- ordered In0.5Ga0.5Se0.5Te0.5 (#156), sheet, 1-layer: PBE+D3(BJ) cleaving energy 0.43 J/m2
- ZrSn2S6 (#12), sheet, 1-layer: rev-vdW-DF2 cleaving energy 0.29 J/m2
- CdZnCl2Br2 (Cm), sheet, 2 layers: PBE+D3(BJ) cleaving energy 0.21 J/m2
- 4H-cadmium(II) iodide, sheet, thickness of 2 layers: PBE+D3(BJ) cleaving energy 0.22 J/m2
- ordered W0.5Mo0.5SSe (#8), sheet, thickness of 2 layers: PET-MAD-S 1.6+D3(BJ) (machine-learned potential) cleaving energy 0.47 J/m2
- 1T-hafnium(IV) selenide (#164), sheet, thickness of 4 layers: PBE+D3(BJ) cleaving energy 0.48 J/m2
- AgGaBr4 (#12), sheet, 1-layer: PET-OMat-S+D3(BJ) (machine-learned potential) cleaving energy 0.23 J/m2
- 2H-SnS2 (P-3m1), sheet, 1 layer: PBE+D3(BJ) cleaving energy 0.32 J/m2
- HfPtS2Te2 (#6), sheet, 1-layer: PBE+D3(BJ) cleaving energy 0.53 J/m2
- BiSbS3 (R3m), sheet, 2 layers: LDA cleaving energy 0.22 J/m2
- NiClBr (#160), sheet, thickness of 2 layers: PBE+D3(BJ) cleaving energy 0.27 J/m2
- Sb2SeTe2 (#6), sheet, 1-layer: MACE-MPA-0+D3(BJ) (machine-learned potential) cleaving energy 0.46 J/m2
- TiSn2S3Se3 (#146), sheet, thickness of 3 layers: r²SCAN+D3(BJ) cleaving energy 0.32 J/m2
- TiPBr (#156), sheet, thickness of 2 layers: r²SCAN+D3(BJ) cleaving energy 0.42 J/m2
- CdP2SnS6 (#148), sheet, 1-layer: LDA (remark: doubtful: it includes the strain energy of another functional's geometry) cleaving energy 0.26 J/m2
- ordered Zr0.5Ti0.5Br (#156), sheet, thickness of 3 layers: PBE+D3(BJ) cleaving energy 0.38 J/m2